DFT results

1. amorphous carbon-doped silicon oxide (SiCOH) with a methyl/Si molar ratio of unity (represented by Si22C22O33H66), reaction Si-O + H2 → Si-H + H-O of one molecule with one Si-O bond, minimum over the sampled bonds of this type: r²SCAN on r²SCAN+rVV10 geometries (remark: barely checked against measurements; the glass is a bond-switching model; probably about 0.2 eV too low, to judge by coupled cluster on molecules) ETS (vs. free gas + empty glass) 2.53 eV
2. clean TiN(100), reaction Hf(NMe2)4 → C8H23HfN4* + H* (by C-H scission, on the surface's metal atoms; Hf(NMe2)4 = tetrakis(dimethylamido)hafnium) at a full inhibitor layer of pyridine (bound by pyridine → C5H4N* + ½ H2; 4.5 per nm²), less one molecule per cell,, A = 1.78 nm² per cell: rev-vdW-DF2//r²SCAN+rVV10 (remark: not checked against measurements; a higher saddle may lie on the way) apparent activation energy relative to the separated reactants 1.93 eV, increase in TS energy caused by the inhibitor, relative to the uninhibited surface, each at its best site 3.44 eV
3. amorphous Ta2O5 film surface with an areal OH density of 4.7/nm², reaction O-H* + MoO2Cl2 → O-MoOCl2(OH)*, A = 1.27 nm² per cell: optB88-vdW//r²SCAN+rVV10 (remark: r2SCAN+rVV10 missed its lab check on barriers; a lower path may exist; a proton moves first, over the path's highest saddle; one patch of a glass that a learned potential made; other bonds change too; the slab has a lower form) transition-state energy (relative to the separated reactants, after a proton's move) -1.54 eV
4. amorphous ZrSiO4, reaction Zr-O + H2O → Zr-OH + H-O of one molecule with one Zr-O bond, lowest found in a search over such bonds: r²SCAN on r²SCAN+rVV10 geometries (remark: barely checked against measurements; a learned potential made the glass; probably about 0.2 eV too low, to judge by coupled cluster on molecules; the search is unsure in glasses with a metal; the attacked bond doesn't fully break) ETS (vs. free gas + empty glass) -0.75 eV
5. amorphous Si3N4 with 4.3×10¹⁴ cm⁻² NH2 and 4.3×10¹⁴ cm⁻² NH, reaction N-H* + Ru(EtCp)2 → N-Ru(EtCp)* + EtCpH (Ru(EtCp)2 = bis(ethylcyclopentadienyl)ruthenium) at a full inhibitor layer of pivalic acid (bound by tBuCOOH + NH2* → C5H9O2* + NH3; 3.4 per nm²), A = 1.16 nm² per cell: optB88-vdW//r²SCAN+rVV10 (remark: not checked against measurements; a structure isn't fully relaxed; from a constrained structure, not a true saddle; its edge-sharing tetrahedra may be unusually reactive; one patch of a glass that a learned potential made; the slab has a lower form) apparent activation energy relative to the separated reactants 8.96 eV, energy barrier with respect to the adsorbed state 9.81 eV, increase in TS energy caused by the inhibitor, relative to the uninhibited surface, each at its best site 7.67 eV
6. a-SiCN:H (39 at.% H, Si36N22C28H54), reaction Si-N + H2S → Si-SH + H-N of one molecule with one Si-N bond, minimum over the sampled bonds of this type: r²SCAN+rVV10 (remark: barely checked against measurements; the glass is a bond-switching model; probably about 0.2 eV too low, to judge by coupled cluster on molecules; not counting bonds whose product is barely a minimum; the attacked bond doesn't fully break; a higher saddle may lie on the way) ETS (vs. free gas + empty glass) 0.13 eV
7. amorphous Al2O3 film surface with an areal OH density of 7.2/nm², reaction Ru(tmm)(CO)3 → Ru(tmm)(CO)2* + CO (Ru(tmm)(CO)3 = tricarbonyl(trimethylenemethane)ruthenium) at a full inhibitor layer of aniline (bound by aniline + OH* → C6H6N* + H2O; 4.5 per nm²), less one molecule per cell,, A = 1.11 nm² per cell: HSE06-D3(BJ)//r²SCAN+rVV10 (remark: not checked against measurements; from a constrained structure, not a true saddle; one patch of a glass that a learned potential made; the slab has a lower form) apparent activation energy relative to the separated reactants 3.35 eV, energy barrier with respect to the adsorbed state 3.89 eV, increase in TS energy caused by the inhibitor, relative to the uninhibited surface, each at its best site 2.60 eV
8. Mo(110) (clean surface), reaction Mo(NtBu)2(NMe2)2 → Mo(NtBu)2(NMe2)* + NMe2* (Mo(NtBu)2(NMe2)2 = bis(tert-butylimido)bis(dimethylamido)molybdenum) at a full inhibitor layer of bis(dimethylamino)dimethylsilane (bound by SiMe2(NMe2)2 → SiC6H17N2* + ½ H2; 2.0 per nm²), A = 1.54 nm² per cell: rev-vdW-DF2//r²SCAN+rVV10 (remark: not checked against measurements; a higher saddle may lie on the way; an unconfirmed saddle; the inhibitors move aside, over an unknown barrier) apparent activation energy relative to the separated reactants 2.94 eV, energy barrier with respect to the adsorbed state 3.60 eV, increase in TS energy caused by the inhibitor, relative to the uninhibited surface, each at its best site 6.96 eV
9. methyl-terminated amorphous SiO2 with residual OH (2.8 Si-CH3 and 1.4 OH per nm²), a model of SiOCH, reaction O-H* + Ru(EtCp)2 → O-Ru(EtCp)* + EtCpH (Ru(EtCp)2 = bis(ethylcyclopentadienyl)ruthenium) at a full inhibitor layer of hexamethyldisilazane (bound by SiMe3(NHSiMe3) + H* → SiC3H9* + SiC3H11N; 0.7 per nm²), A = 1.45 nm² per cell: rev-vdW-DF2//r²SCAN+rVV10 (remark: not checked against measurements; one patch of a glass that a learned potential made; the slab may have a lower form) apparent activation energy relative to the separated reactants 1.81 eV, energy barrier with respect to the adsorbed state 2.46 eV, increase in TS energy caused by the inhibitor, relative to the uninhibited surface, each at its best site 0.61 eV, energy of the adsorbed products relative to the separated reactants 0.98 eV, ΔE_rxn (separated reactants → separated products) 2.55 eV
10. 7 at.% F-doped silica glass (SiOF) modeled as Si36F8O68, reaction Si-F + H2O → Si-OH + HF of one molecule with one Si-F bond, for a single site chosen for its low-energy product, bond length 1.58 Å, the Si under attack bound to 1 F and 3 O and the departing F to 1 Si: rev-vdW-DF2 on r²SCAN+rVV10 geometries (remark: barely checked against measurements; the glass is a bond-switching model; probably about 0.2 eV too low, to judge by coupled cluster on molecules) ETS (vs. free gas + empty glass) 0.95 eV, activation barrier ΔE‡ referenced to the molecule's most stable precursor state at the bond 1.48 eV
11. amorphous HfO2 film surface with an areal OH density of 6.7/nm², reaction O-H* + HfCp(NMe2)3 → O-Hf(C5H5)(NMe2)2* + HNMe2 (HfCp(NMe2)3 = (cyclopentadienyl)tris(dimethylamido)hafnium) at a full inhibitor layer of trichloro(propyl)silane (bound by Si(nPr)Cl3 + H* → SiC3H7Cl2* + HCl; 2.5 per nm²), less one molecule per cell,, A = 1.19 nm² per cell: r²SCAN+rVV10 (remark: not checked against measurements; a surface atom is drawn up, over an unknown barrier; from a constrained structure, not a true saddle; one patch of a glass that a learned potential made; the top may be a constrained point on the way into the layer) apparent activation energy relative to the separated reactants 0.44 eV, increase in TS energy caused by the inhibitor, relative to the uninhibited surface, each at its best site 2.17 eV
12. OSG (SiCOH) with one methyl group per three Si atoms (modeled as Si30C10O55H30), reaction Si-O + NH3 → Si-NH2 + H-O of one molecule with one Si-O bond, for cleavage of one 1.63 Å bond selected for a low transition-state energy, where the attacked Si has 4 O neighbors and the departing O has 2 Si neighbors, with an Si–O–Si angle of 126°: rev-vdW-DF2 on r²SCAN+rVV10 geometries (remark: barely checked against measurements; the glass is a bond-switching model; probably about 0.2 eV too low, to judge by coupled cluster on molecules) ETS (vs. free gas + empty glass) 0.56 eV, activation barrier ΔE‡ referenced to the molecule's most stable precursor state at the bond 0.96 eV
13. bare W(110), reaction Hf(MeCp)2Me(OMe) → Hf(MeCp)2(OMe)* + Me* (Hf(MeCp)2Me(OMe) = methoxo(methyl)bis(methylcyclopentadienyl)hafnium) at a full inhibitor layer of acetylacetone (enol) (bound by Hacac → C5H7O2* + ½ H2; 2.7 per nm²), 1.48 nm² cell: rev-vdW-DF2//r²SCAN+rVV10 (remark: not checked against measurements; a higher saddle may lie on the way; from a constrained structure, not a true saddle; the inhibitors move aside, over an unknown barrier) apparent activation energy relative to the separated reactants 2.20 eV, energy barrier with respect to the adsorbed state 2.88 eV, increase in TS energy caused by the inhibitor, relative to the uninhibited surface, each at its best site 4.74 eV
14. Si44N62H26 model of a-SiN:H with 20% hydrogen content, reaction Si-N + H2 → Si-H + H-N of one molecule with one Si-N bond, mean from a sample of 3 typical bonds: r²SCAN+rVV10 (remark: barely checked against measurements; the glass is a bond-switching model; probably about 0.2 eV too low, to judge by coupled cluster on molecules; at some sites the attacked bond doesn't fully break) ETS (vs. free gas + empty glass) 2.51 eV, activation barrier ΔE‡ referenced to the molecule's most stable precursor state at the bond 2.32 eV
15. bare Ru(0001), reaction Ru(EtCp)2 → C14H17Ru* + H* (by C-H scission; Ru(EtCp)2 = bis(ethylcyclopentadienyl)ruthenium) at a full inhibitor layer of diethyl sulfide (bound by Et2S → C2H5S* + C2H5*; 2.5 per nm²), 1.57 nm² cell: rev-vdW-DF2//r²SCAN+rVV10 (remark: not checked against measurements; an unconfirmed saddle; the inhibitors move aside, over an unknown barrier) apparent activation energy relative to the separated reactants 0.91 eV, energy barrier with respect to the adsorbed state 1.62 eV, increase in TS energy caused by the inhibitor, relative to the uninhibited surface, each at its best site 2.74 eV
16. Co native oxide surface model: wurtzite CoO(0001), 5.7 OH/nm², all bridging, reaction [C6H5N]H* + HfCl4 → [C6H5N]HfCl3* + HCl at a full inhibitor layer of aniline (bound by aniline + OH* → C6H6N* + H2O; 3.6 per nm²), A = 1.40 nm² per cell: r²SCAN+rVV10 (remark: not checked against measurements; from a constrained structure, not a true saddle; the products lie above the transition state) apparent activation energy relative to the separated reactants 1.06 eV
17. LaAlO3 (amorphous), reaction La-O + NH3 → La-NH2 + H-O of one molecule with one La-O bond, single typical site, bond length 2.59 Å, first shell of target La: 7 O, of leaving O: 1 Al and 3 La, angles to the bond at O: 92°, 99°, 102°: r²SCAN+rVV10 (remark: barely checked against measurements; a learned potential made the glass; other bonds change too; probably about 0.2 eV too low, to judge by coupled cluster on molecules; the search is unsure in glasses with a metal; a higher saddle may lie on the way) ETS (vs. free gas + empty glass) 1.84 eV, activation barrier ΔE‡ referenced to the molecule's most stable precursor state at the bond 1.61 eV
18. Co(0001) (clean surface), reaction Ru(tmm)(CO)3 → Ru(tmm)(CO)2* + CO* (Ru(tmm)(CO)3 = tricarbonyl(trimethylenemethane)ruthenium) at a full inhibitor layer of aniline (bound by aniline → C6H6N* + ½ H2; 2.0 per nm²), less one molecule per cell,, A = 1.47 nm² per cell: optB88-vdW//r²SCAN+rVV10 (remark: not checked against measurements; from a constrained structure, not a true saddle) apparent activation energy relative to the separated reactants -3.29 eV, increase in TS energy caused by the inhibitor, relative to the uninhibited surface, each at its best site -1.07 eV
19. native copper oxide modeled as Cu2O(100) with 5.6 bridging OH nm⁻², reaction [C6H6N]* + Hf(NMe2)4 → NMe2* + [C6H6N]Hf(NMe2)3 (Hf(NMe2)4 = tetrakis(dimethylamido)hafnium) at a full inhibitor layer of aniline (bound by aniline + OH* → C6H6N* + H2O; 4.2 per nm²), A = 1.43 nm² per cell: rev-vdW-DF2//r²SCAN+rVV10 (remark: not checked against measurements; a surface atom is drawn up, over an unknown barrier; an inhibitor lifts off the surface, over an unknown barrier; from a constrained structure, not a true saddle) apparent activation energy relative to the separated reactants 3.23 eV, energy barrier with respect to the adsorbed state 3.85 eV
20. borophosphosilicate glass (BPSG) with 3 B and 2 P atoms per 14 Si atoms (Si28B6P4O75 cell), reaction P-O + HF → P-F + H-O of one molecule with one P-O bond, minimum over the sampled bonds of this type: r²SCAN on r²SCAN+rVV10 geometries (remark: barely checked against measurements; the glass is a bond-switching model; probably about 0.2 eV too low, to judge by coupled cluster on molecules; the molecule may have easier ways to react; a higher saddle may lie on the way; the H passes by way of another atom) ETS (vs. free gas + empty glass) 0.47 eV
21. pristine C54-TiSi2(001), reaction Hf(NMe2)4 → C8H23HfN4* + H* (by C-H scission; Hf(NMe2)4 = tetrakis(dimethylamido)hafnium) at a full inhibitor layer of butylphosphonic acid (bound by BuPO3H2 → PC4H10O3* + H*; 3.8 per nm²), A = 1.57 nm² per cell: r²SCAN+rVV10 (remark: not checked against measurements; an unconfirmed saddle; the slab has a lower form) apparent activation energy relative to the separated reactants 0.62 eV, energy barrier with respect to the adsorbed state 1.47 eV, increase in TS energy caused by the inhibitor, relative to the uninhibited surface, each at its best site 3.08 eV
22. Cl-passivated Si(001)-(2×1) with rebonded SB step edges, reaction SiH3(g) + Cl* → SiH3Cl(g) (abstraction by a radical) at a surface Si atom that is rebonded to a step, A = 4.73 nm² per surface cell: RPBE//r²SCAN+rVV10 (remark: r2SCAN+rVV10 missed its lab check on barriers; a barrierless path may exist) TS energy vs. separated reactants -0.08 eV, reverse barrier from the adsorbed products 0.38 eV, max(Ej − Ei) over all states i and later states j of the reaction path, including the desorbed state 0.04 eV
23. Pt(111) (clean surface), reaction MoCl5 → MoCl4* + Cl* at a full inhibitor layer of bis(dimethylamino)dimethylsilane (bound by SiMe2(NMe2)2 → SiC6H17N2* + ½ H2; 1.2 per nm²), less one molecule per cell,, A = 1.67 nm² per cell: optB88-vdW//r²SCAN+rVV10 (remark: not checked against measurements) apparent activation energy relative to the separated reactants -2.72 eV, increase in TS energy caused by the inhibitor, relative to the uninhibited surface, each at its best site -0.37 eV, energy of the adsorbed products relative to the separated reactants -2.87 eV
24. SiOCN (amorphous, 11 at% H, model formula Si40O40N18C10H14), reaction Si-N + HF → Si-F + H-N of one molecule with one Si-N bond, for one 1.75 Å bond chosen to give a low-energy product, with 2 O plus 2 N around the Si under attack and 3 Si around the leaving N, at 125° and 126° to the bond: r²SCAN on r²SCAN+rVV10 geometries (remark: barely checked against measurements; the glass is a bond-switching model; probably about 0.2 eV too low, to judge by coupled cluster on molecules) ETS (vs. free gas + empty glass) 0.58 eV, activation barrier ΔE‡ referenced to the molecule's most stable precursor state at the bond 0.92 eV
25. amorphous silicon oxycarbide with 9% C and no H (modelled as Si42C10O64), reaction Si-O + HF → Si-F + H-O of one molecule with one Si-O bond, lowest found in a search over such bonds: PBE0-D3(BJ) on r²SCAN+rVV10 geometries (remark: barely checked against measurements; the glass is a bond-switching model; probably about 0.2 eV too low, to judge by coupled cluster on molecules) ETS (vs. free gas + empty glass) 0.09 eV
26. amorphous WO3 slab with a surface OH density of 4.1 per nm², modeling the native oxide on tungsten, reaction [C2H5O]* + MoO2Cl2 → Cl* + [C2H5O]MoO2Cl at a full inhibitor layer of ethanol (bound by EtOH + OH* → C2H5O* + H2O; 3.4 per nm²), less one molecule per cell,, A = 1.46 nm² per cell: r²SCAN+rVV10 (remark: not checked against measurements; from a constrained structure, not a true saddle; one patch of a glass that a learned potential made; the true top may be higher) apparent activation energy relative to the separated reactants 0.17 eV, energy barrier with respect to the adsorbed state 0.94 eV
27. Cu(111) (clean surface), reaction [C4H10N]* + Hf(NMe2)4 → NMe2* + [C4H10N]Hf(NMe2)3 (Hf(NMe2)4 = tetrakis(dimethylamido)hafnium) at a full inhibitor layer of butylamine (bound by BuNH2 → C4H10N* + ½ H2; 6.1 per nm²), less one molecule per cell,, A = 1.48 nm² per cell: r²SCAN+rVV10 (remark: not checked against measurements; a higher saddle may lie on the way; an inhibitor lifts off the surface, over an unknown barrier; includes a rearrangement of the surface; the top may be a constrained point on the way into the layer) apparent activation energy relative to the separated reactants 1.24 eV
28. amorphous MoO3 with 4.1 OH per nm² (a model of molybdenum's native oxide), reaction O-H* + Mo(NtBu)2(NMe2)2 → O-Mo(NtBu)(NHtBu)(NMe2)2* (Mo(NtBu)2(NMe2)2 = bis(tert-butylimido)bis(dimethylamido)molybdenum), 1.46 nm² cell: HSE06-D3(BJ)//r²SCAN+rVV10 (remark: r2SCAN+rVV10 missed its lab check on barriers; a lower path may exist; one patch of a glass that a learned potential made) apparent activation energy relative to the separated reactants -1.23 eV
29. phosphosilicate glass with one P to eight Si (modelled as Si32P4O74), reaction Si-O + HBr → Si-Br + H-O of one molecule with one Si-O bond, at one 1.61 Å bond picked as typical, with the attacked Si bonded to 4 O, and the leaving O to 2 Si at an angle of 162° to the bond: rev-vdW-DF2 on r²SCAN+rVV10 geometries (remark: barely checked against measurements; the glass is a bond-switching model; probably about 0.2 eV too low, to judge by coupled cluster on molecules; the attacked bond doesn't fully break) ETS (vs. free gas + empty glass) 1.62 eV, activation barrier ΔE‡ referenced to the molecule's most stable precursor state at the bond 1.93 eV
30. hydroxylated monoclinic ZrO2 (-111) surface with a bridging OH density of 4.5 nm⁻², reaction MoO2Cl2 → MoO2Cl* + Cl*, A = 1.33 nm² per cell: optB88-vdW//r²SCAN+rVV10 (remark: r2SCAN+rVV10 missed its lab check on barriers; other bonds change too) apparent activation energy relative to the separated reactants -1.88 eV